formula, space group, case, theory, remark, result
CaFe3O4, Pm-3m, spins up-up-down, PBEsol, -, total magnetic moment per atom 0.5 μB per atom
C2H8ClNOGe, P-1, P = 3 GPa, rVV10, -, reciprocal of the direction-averaged inverse hole effective mass 2.226 m_e
niobium molybdenum selenide NbMoSe4, P-3m1, "ε_[11-20] = +0.75%, uniaxial", TM, -, calculated Eg 0.0 eV
AgCuHgGeSe4, Ama2, "ε_[100] = -1.2%, uniaxial", r2SCAN, -, longest Hg–neighbour distance in the first coordination sphere 2.718 angstrom; average strain perpendicular to the loading direction 0.576 %
Mg-Pt-Ga compound MgPt6Ga, P4/mmm, -, MACE-MPA-0 (machine-learned potential), -, lowest zone-center optical phonon frequency (negative if imaginary) 64.74 cm-1
Ta-Rh-Fe compound Ta4RhFe3, P4/mmm, sheared by +2.25% between the [100] and [001] axes, HSE06, doubtful, strain energy per atom -3.897 meV per atom; shear stress -0.553 GPa
C6H4ClNO2, P-1, at 1.5 GPa, rVV10, -, reciprocal of the direction-averaged inverse hole effective mass 2.987 m_e
Mo-Rh compound Mo3Rh, Pm-3n, -, PBEsol, -, volume per atom 15 Å³ per atom
WMoCo8Al2, P3m1, -, PBEsol, without LO-TO splitting, highest-frequency Γ mode without LO–TO splitting 423 cm-1
InGa3N3Sb, Cm, +2.4% biaxial (001) strain at constant perpendicular cell length, PBEsol, doubtful, density of states N(E) averaged over approximately EF ± 0.2 eV 0.150 states/eV per atom; strain energy per atom 8.042 meV per atom
titanium ruthenium platinum silicide TiRuPt2Si5, P3m1, -, WC, doubtful: it includes the strain energy of another functional's geometry, E_f -0.6 eV/atom
B2PAs, R3m, biaxially strained by +2.4% in the (10-10) plane, r2SCAN-L, -, effective mass of electrons 0.32 m_e
rubidium potassium mercury antimonide RbKHgSb, F-43m, -, MS-B86bl, -, density of states N(E) averaged over approximately EF ± 0.2 eV 0.599 states/eV per atom; average Fermi velocity 3.192 10⁵ m/s; energy difference ΔE with respect to the P-6m2 phase 66.44 meV per atom
C6H4FNO2, P-1, P = 1.5 GPa, r2SCAN+D3(BJ)-ATM, -, effective mass of electrons 1.84 m_e
rubidium lithium platinum fluoride RbLiPtF6, P-31m, -, PET-MAD-S 1.6 (machine-learned potential), -, volume per atom 15 Å³ per atom
praseodymium oxysulfide (Pr2O2S), P-3m1, biaxially strained by +1.5% in the (11-20) plane, PBEsol, -, perpendicular strain ε⊥ along the (11-20) normal -1.117 %